Relaxed structures from a DFT study of SiH3SiHSiH3 adsorbed on Co/Si-terminated CoSi(100) precovered with 3.4 CO per nm²

They can include metastable forms and reference structures, such as a clean host or a free molecule. Learned potentials proposed many of the starting structures, and made any amorphous part.

A slab (C4Co48H7O4Si51), relaxed in rev-vdW-DF2 with the first 48 atoms held:
114
Lattice="12.4992 0 0 -3.1248 9.3744 0 0 0 25" pbc="T T F"
Co 0 2.219 6
Co 6.25 2.219 6
Co 3.125 5.344 6
Co 9.374 5.344 6
Co 0 8.469 6
Co 6.25 8.469 6
Si 0.983 0 6.055
Si 7.232 0 6.055
Si 4.107 3.125 6.055
Si 10.357 3.125 6.055
Si 0.983 6.25 6.055
Si 7.232 6.25 6.055
Si 4.687 0.58 6.874
Si 10.937 0.58 6.874
Co 2.468 1.562 6.929
Co 8.718 1.562 6.929
Si 1.562 3.704 6.874
Si 7.812 3.704 6.874
Co -0.657 4.687 6.929
Co 5.593 4.687 6.929
Si -1.562 6.829 6.874
Si 4.687 6.829 6.874
Co 2.468 7.812 6.929
Co 8.718 7.812 6.929
Co 4.687 2.468 8.21
Co 10.937 2.468 8.21
Co 1.562 5.593 8.21
Co 7.812 5.593 8.21
Co -1.562 8.718 8.21
Co 4.687 8.718 8.21
Si 0.58 1.562 8.264
Si 6.829 1.562 8.264
Si 3.704 4.687 8.264
Si 9.954 4.687 8.264
Si 0.58 7.812 8.264
Si 6.829 7.812 8.264
Co 5.344 0 9.139
Co 11.594 0 9.139
Si 3.125 0.983 9.084
Si 9.374 0.983 9.084
Co 2.219 3.125 9.139
Co 8.469 3.125 9.139
Si 0 4.107 9.084
Si 6.25 4.107 9.084
Co -0.906 6.25 9.139
Co 5.344 6.25 9.139
Si 3.125 7.232 9.084
Si 9.374 7.232 9.084
Co 0.014 2.214 10.413
Co 6.265 2.224 10.415
Co 3.133 5.345 10.434
Co 9.387 5.354 10.418
Co 0.001 8.465 10.425
Co 6.262 8.468 10.419
Si 7.236 0.001 10.494
Si 4.113 3.138 10.489
Si 10.362 3.136 10.482
Si 0.987 6.242 10.502
Si 7.24 6.259 10.494
Si -2.146 9.371 10.493
Si 4.707 0.577 11.281
Si 10.946 0.565 11.285
Co 2.46 1.569 11.331
Co 8.706 1.57 11.335
Si 1.573 3.694 11.298
Si 7.836 3.694 11.29
Co -0.647 4.677 11.327
Co 5.604 4.695 11.341
Si -1.555 6.797 11.318
Si 4.706 6.814 11.3
Co 2.466 7.802 11.36
Co 8.707 7.808 11.367
Co 10.965 2.443 12.582
Co 4.734 2.452 12.59
Co 7.878 5.563 12.602
Co -1.566 8.687 12.613
Co 4.727 8.683 12.61
Co 1.646 5.549 12.68
Si 0.586 1.495 12.847
Si 0.555 7.828 12.75
Si 6.85 1.496 12.877
Si 3.752 4.601 12.881
Si 9.996 4.64 12.874
Si 6.848 7.738 12.896
Si 3.184 0.888 13.41
Si 9.439 0.878 13.41
Si 0.049 3.967 13.424
Si 6.34 4.003 13.421
Si 3.203 7.14 13.471
Si 9.425 7.137 13.541
Co 2.195 9.294 13.524
Co 8.463 9.279 13.547
Co 2.23 2.972 13.562
Co 8.488 2.985 13.573
Co -0.817 6.135 13.564
Co 5.375 6.099 13.572
H 5.63 0.472 14.922
Si 1.069 6.154 14.884
H 9.213 6.781 15.242
C 11.676 0.098 15.286
C 2.413 2.888 15.306
C 8.502 2.988 15.325
C 5.447 6.199 15.321
Si -1.744 6.325 15.576
Si 1.784 8.342 15.582
H 1.275 5.153 15.987
H 0.62 8.954 16.31
O 11.74 0.25 16.43
O 2.566 2.79 16.448
H 10.372 5.11 16.358
O 8.476 2.963 16.481
O 5.508 6.279 16.472
H -1.465 7.46 16.509
H 2.887 8.168 16.581

A slab (C4Co48H7O4Si51), relaxed in rev-vdW-DF2 with the first 48 atoms held:
114
Lattice="12.4992 0 0 -3.1248 9.3744 0 0 0 25" pbc="T T F"
Co 0 2.219 6
Co 6.25 2.219 6
Co 3.125 5.344 6
Co 9.374 5.344 6
Co 0 8.469 6
Co 6.25 8.469 6
Si 0.983 0 6.055
Si 7.232 0 6.055
Si 4.107 3.125 6.055
Si 10.357 3.125 6.055
Si 0.983 6.25 6.055
Si 7.232 6.25 6.055
Si 4.687 0.58 6.874
Si 10.937 0.58 6.874
Co 2.468 1.562 6.929
Co 8.718 1.562 6.929
Si 1.562 3.704 6.874
Si 7.812 3.704 6.874
Co -0.657 4.687 6.929
Co 5.593 4.687 6.929
Si -1.562 6.829 6.874
Si 4.687 6.829 6.874
Co 2.468 7.812 6.929
Co 8.718 7.812 6.929
Co 4.687 2.468 8.21
Co 10.937 2.468 8.21
Co 1.562 5.593 8.21
Co 7.812 5.593 8.21
Co -1.562 8.718 8.21
Co 4.687 8.718 8.21
Si 0.58 1.562 8.264
Si 6.829 1.562 8.264
Si 3.704 4.687 8.264
Si 9.954 4.687 8.264
Si 0.58 7.812 8.264
Si 6.829 7.812 8.264
Co 5.344 0 9.139
Co 11.594 0 9.139
Si 3.125 0.983 9.084
Si 9.374 0.983 9.084
Co 2.219 3.125 9.139
Co 8.469 3.125 9.139
Si 0 4.107 9.084
Si 6.25 4.107 9.084
Co -0.906 6.25 9.139
Co 5.344 6.25 9.139
Si 3.125 7.232 9.084
Si 9.374 7.232 9.084
Co 0.014 2.221 10.426
Co 6.259 2.22 10.417
Co 3.134 5.335 10.417
Co 9.387 5.349 10.42
Co -0.001 8.463 10.431
Co 6.267 8.472 10.424
Si 0.983 0.007 10.501
Si 7.243 0.009 10.479
Si 4.107 3.126 10.493
Si 10.365 3.141 10.491
Si 0.986 6.231 10.49
Si 7.239 6.263 10.49
Si 4.703 0.56 11.299
Si 10.951 0.58 11.294
Co 8.706 1.577 11.334
Si 1.576 3.683 11.293
Si 7.822 3.693 11.288
Co 5.582 4.691 11.341
Si -1.568 6.825 11.294
Si 4.704 6.811 11.285
Co 2.494 7.803 11.311
Co 2.459 1.55 11.365
Co -0.669 4.699 11.372
Co 8.723 7.833 11.361
Co 4.727 2.434 12.599
Co 10.963 2.461 12.599
Co 1.587 5.532 12.619
Co 7.835 5.555 12.597
Co 4.723 8.683 12.589
Si 0.66 7.705 12.734
Co -1.509 8.668 12.701
Si 0.578 1.514 12.88
Si 6.839 1.483 12.87
Si 3.718 4.611 12.88
Si 9.963 4.642 12.881
Si 6.831 7.739 12.861
Si 9.424 0.885 13.402
Si 6.308 3.998 13.422
Si 3.197 7.11 13.422
Si 3.197 0.887 13.468
Si 0.062 4.003 13.513
Si 9.366 7.122 13.456
Co 2.242 9.211 13.527
Co 2.242 2.989 13.552
Co 8.468 2.982 13.575
Co 5.358 6.107 13.564
Co -0.942 6.248 13.569
Co 8.438 9.267 13.576
H 5.871 0.234 14.919
Si -0.904 8.099 14.926
H -0.323 3.732 15.206
C 11.503 0.158 15.312
C 8.43 2.99 15.326
C 2.365 3.091 15.291
C 5.467 6.269 15.307
Si -0.772 5.265 15.566
Si 1.305 8.779 15.598
H -1.914 8.26 16.03
H 10.497 4.873 16.319
O 11.411 0.391 16.441
O 2.452 3.173 16.442
H 1.921 7.646 16.369
O 8.363 2.973 16.48
H 0.346 5.522 16.523
O 5.551 6.399 16.452
H 4.272 0.539 16.569
